First-principles data

compound, space group, case, method, result
ilmenite-type LiNbO3, R-3, +1.2% biaxial strain in the (0001) plane, DFT-PBEsol, ΔE vs. the undeformed cell 3.091 meV per atom; mean biaxial stress (tension positive) 3.700 GPa
CdHg2SeTe2, P3m1, +3.6% shear strain between [1-100] and [11-20], Stillinger-Weber (force field), ΔE vs. the undeformed cell 2.473 meV per atom; shear stress τ 0.687 GPa
Cd2BaCSe, P3m1, "(0001) plane strained biaxially by +2%, remaining dimensions unchanged", PET-MAD-S 1.6+D3(BJ) (machine-learned potential), ΔE vs. the undeformed cell 7.186 meV per atom; mean biaxial stress (tension positive) 2.357 GPa
Ge3Si5, Amm2, +3% biaxial strain in the (001) plane, DFT (r2SCAN), ΔE vs. the undeformed cell 18.67 meV per atom; mean biaxial stress (tension positive) 4.626 GPa